Computed values

compound & symmetry & system & theory & remark & result \\
\hline
platinum & Fm-3m, #225 & N interstitial (N(i)), under 1 bar each of NH3 and H2, if no compound forms & r²SCAN & this method missed its lab check on heats of solution; run without spin, though r2SCAN would give the crystal moments & common logarithm of the equilibrium N-to-host atom ratio in solid solution at 100 °C -34.5; common logarithm of the equilibrium N-to-host atom ratio in solid solution at 400 °C -18.6; common logarithm of the equilibrium N-to-host atom ratio in solid solution at 800 °C -11.0 \\
cobalt metal & Fm-3m, #225 & N interstitial (N(i)), ferromagnetic, under 1 bar of N2, if no compound forms & PBEsol on rescaled RPBE geometries & the same calculation in RPBE missed its lab check on heats of solution & common logarithm of the equilibrium N-to-host atom ratio in solid solution at 400 °C -2.3; common logarithm of the equilibrium N-to-host atom ratio in solid solution at 800 °C -3.1 \\
vanadium metal & Im-3m, #229 & N trapped at a vacancy, vacancies in equilibrium, under 1 bar of N2, if no compound forms & RPBE on rescaled r2SCAN geometries & not checked against measurements; run without spin, though r2SCAN would give the crystal moments; a site further from the vacancy may bind it more & common logarithm of the equilibrium N-to-host atom ratio in solid solution at 100 °C -3.5; common logarithm of the equilibrium N-to-host atom ratio in solid solution at 400 °C -3.6; common logarithm of the equilibrium N-to-host atom ratio in solid solution at 800 °C -3.6 \\
iridium & Fm-3m, #225 & N trapped at a vacancy, vacancies in equilibrium, under 1 bar of N2, if no compound forms & PBEsol on rescaled r2SCAN geometries & not checked against measurements & common logarithm of the equilibrium N-to-host atom ratio in solid solution at 100 °C -53.3; common logarithm of the equilibrium N-to-host atom ratio in solid solution at 400 °C -31.1; common logarithm of the equilibrium N-to-host atom ratio in solid solution at 800 °C -20.8 \\
copper & Fm-3m, #225 & N trapped at a vacancy, vacancies in equilibrium, under 1 bar of N2, if no compound forms & r2SCAN+rVV10 on rescaled r2SCAN geometries & not checked against measurements & common logarithm of the equilibrium N-to-host atom ratio in solid solution at 100 °C -40.8; common logarithm of the equilibrium N-to-host atom ratio in solid solution at 400 °C -24.2; common logarithm of the equilibrium N-to-host atom ratio in solid solution at 800 °C -16.4 \\
Ni & Fm-3m & N trapped at a vacancy, ferromagnetic, vacancies in equilibrium, under 1 bar of N2, if no compound forms & PBEsol on rescaled RPBE geometries & not checked against measurements & common logarithm of the equilibrium N-to-host atom ratio in solid solution at 100 °C -25.9; common logarithm of the equilibrium N-to-host atom ratio in solid solution at 400 °C -16.0; common logarithm of the equilibrium N-to-host atom ratio in solid solution at 800 °C -11.4 \\
titanium trialuminide & I4/mmm, #139 & N interstitial (N(i)), under 1 bar each of NH3 and H2, if no compound forms & r²SCAN & not checked against measurements; beyond the dilute limit, so only a formal value & common logarithm of the equilibrium N-to-host atom ratio in solid solution at 100 °C 4.3; common logarithm of the equilibrium N-to-host atom ratio in solid solution at 400 °C 2.9; common logarithm of the equilibrium N-to-host atom ratio in solid solution at 800 °C 2.5 \\
molybdenum & Im-3m, #229 & N interstitial (N(i)), under 1 bar of N2, if no compound forms & PBEsol on rescaled r2SCAN geometries & the same calculation in r2SCAN missed its lab check on heats of solution & common logarithm of the equilibrium N-to-host atom ratio in solid solution at 100 °C -7.9; common logarithm of the equilibrium N-to-host atom ratio in solid solution at 400 °C -6.1; common logarithm of the equilibrium N-to-host atom ratio in solid solution at 800 °C -5.2 \\
Pd2Si & P-62m & interstitial N, under 1 bar of N2, if no compound forms & RPBE on rescaled r2SCAN geometries & not checked against measurements & common logarithm of the equilibrium N-to-host atom ratio in solid solution at 100 °C -34.5; common logarithm of the equilibrium N-to-host atom ratio in solid solution at 400 °C -21.1; common logarithm of the equilibrium N-to-host atom ratio in solid solution at 800 °C -14.8 \\
tantalum(IV) carbide & Fm-3m, #225 & N interstitial (N(i)), under 1 bar each of NH3 and H2, if no compound forms & r²SCAN & not checked against measurements & common logarithm of the equilibrium N-to-host atom ratio in solid solution at 100 °C -60.5; common logarithm of the equilibrium N-to-host atom ratio in solid solution at 400 °C -32.9; common logarithm of the equilibrium N-to-host atom ratio in solid solution at 800 °C -19.9 \\
platinum dialuminide & Fm-3m, #225 & N interstitial (N(i)), under 1 bar each of NH3 and H2, if no compound forms & PBEsol on rescaled r2SCAN geometries & not checked against measurements; a lower, broken-up form of the interstitial isn't counted & common logarithm of the equilibrium N-to-host atom ratio in solid solution at 100 °C -25.7; common logarithm of the equilibrium N-to-host atom ratio in solid solution at 400 °C -13.5; common logarithm of the equilibrium N-to-host atom ratio in solid solution at 800 °C -7.6 \\
aluminium & Fm-3m, #225 & N interstitial (N(i)), under 1 bar each of NH3 and H2, if no compound forms & RPBE on rescaled r2SCAN geometries & the same calculation in r2SCAN missed its lab check on heats of solution; beyond the dilute limit, so only a formal value & common logarithm of the equilibrium N-to-host atom ratio in solid solution at 100 °C -0.8; common logarithm of the equilibrium N-to-host atom ratio in solid solution at 400 °C 0.2; common logarithm of the equilibrium N-to-host atom ratio in solid solution at 800 °C 0.8 \\
elemental rhodium & Fm-3m, #225 & N trapped at a vacancy, vacancies in equilibrium, under 1 bar of N2, if no compound forms & RPBE on rescaled r2SCAN geometries & not checked against measurements & common logarithm of the equilibrium N-to-host atom ratio in solid solution at 100 °C -42.0; common logarithm of the equilibrium N-to-host atom ratio in solid solution at 400 °C -24.9; common logarithm of the equilibrium N-to-host atom ratio in solid solution at 800 °C -16.9 \\
titanium disilicide & Fddd, #70 & N interstitial (N(i)), under 1 bar each of NH3 and H2, if no compound forms & r²SCAN & not checked against measurements & common logarithm of the equilibrium N-to-host atom ratio in solid solution at 100 °C -15.8; common logarithm of the equilibrium N-to-host atom ratio in solid solution at 400 °C -8.3; common logarithm of the equilibrium N-to-host atom ratio in solid solution at 800 °C -4.6 \\
wolfram & Im-3m, #229 & N interstitial (N(i)), under 1 bar of N2, if no compound forms & RPBE on rescaled r2SCAN geometries & the same calculation in r2SCAN missed its lab check on heats of solution & common logarithm of the equilibrium N-to-host atom ratio in solid solution at 100 °C -28.3; common logarithm of the equilibrium N-to-host atom ratio in solid solution at 400 °C -17.5; common logarithm of the equilibrium N-to-host atom ratio in solid solution at 800 °C -12.4 \\
palladium & Fm-3m, #225 & N trapped at a vacancy, vacancies in equilibrium, under 1 bar of N2, if no compound forms & PBEsol on rescaled r2SCAN geometries & not checked against measurements; run without spin, though r2SCAN would give the crystal moments & common logarithm of the equilibrium N-to-host atom ratio in solid solution at 100 °C -32.8; common logarithm of the equilibrium N-to-host atom ratio in solid solution at 400 °C -19.8; common logarithm of the equilibrium N-to-host atom ratio in solid solution at 800 °C -13.7 \\
elemental iron & Im-3m, #229 & N trapped at a vacancy, ferromagnetic, vacancies in equilibrium, under 1 bar of N2, if no compound forms & PBEsol on rescaled RPBE geometries & not checked against measurements & common logarithm of the equilibrium N-to-host atom ratio in solid solution at 100 °C -20.2; common logarithm of the equilibrium N-to-host atom ratio in solid solution at 400 °C -12.9; common logarithm of the equilibrium N-to-host atom ratio in solid solution at 800 °C -9.4 \\
columbium & Im-3m, #229 & N interstitial (N(i)), under 1 bar each of NH3 and H2, if no compound forms & PBEsol on rescaled r2SCAN geometries & the same calculation in r2SCAN missed its lab check on heats of solution; beyond the dilute limit, so only a formal value & common logarithm of the equilibrium N-to-host atom ratio in solid solution at 100 °C 26.7; common logarithm of the equilibrium N-to-host atom ratio in solid solution at 400 °C 15.6; common logarithm of the equilibrium N-to-host atom ratio in solid solution at 800 °C 10.6 \\
NiAl & Pm-3m & interstitial N, under 1 bar each of NH3 and H2, if no compound forms & PBEsol on rescaled r2SCAN geometries & not checked against measurements & common logarithm of the equilibrium N-to-host atom ratio in solid solution at 100 °C -28.3; common logarithm of the equilibrium N-to-host atom ratio in solid solution at 400 °C -15.0; common logarithm of the equilibrium N-to-host atom ratio in solid solution at 800 °C -8.6 \\
titanium monosilicide & Pnma, #62 & N interstitial (N(i)), under 1 bar each of NH3 and H2, if no compound forms & RPBE on rescaled r2SCAN geometries & not checked against measurements & common logarithm of the equilibrium N-to-host atom ratio in solid solution at 100 °C -17.6; common logarithm of the equilibrium N-to-host atom ratio in solid solution at 400 °C -9.1; common logarithm of the equilibrium N-to-host atom ratio in solid solution at 800 °C -5.0 \\
iridium monosilicide & Pnma, #62 & N interstitial (N(i)), under 1 bar each of NH3 and H2, if no compound forms & RPBE on rescaled r2SCAN geometries & not checked against measurements & common logarithm of the equilibrium N-to-host atom ratio in solid solution at 100 °C -34.8; common logarithm of the equilibrium N-to-host atom ratio in solid solution at 400 °C -19.0; common logarithm of the equilibrium N-to-host atom ratio in solid solution at 800 °C -11.4 \\
gold dialuminide & Fm-3m, #225 & N interstitial (N(i)), under 1 bar of N2, if no compound forms & r2SCAN+rVV10 on rescaled r2SCAN geometries & not checked against measurements & common logarithm of the equilibrium N-to-host atom ratio in solid solution at 100 °C -20.8; common logarithm of the equilibrium N-to-host atom ratio in solid solution at 400 °C -13.1; common logarithm of the equilibrium N-to-host atom ratio in solid solution at 800 °C -9.4 \\
IrAl & Pm-3m, #221 & N interstitial (N(i)), under 1 bar of N2, if no compound forms & RPBE on rescaled r2SCAN geometries & not checked against measurements; the real crystal is probably full of vacancies, unlike this ideal one & common logarithm of the equilibrium N-to-host atom ratio in solid solution at 100 °C -49.1; common logarithm of the equilibrium N-to-host atom ratio in solid solution at 400 °C -28.9; common logarithm of the equilibrium N-to-host atom ratio in solid solution at 800 °C -19.4 \\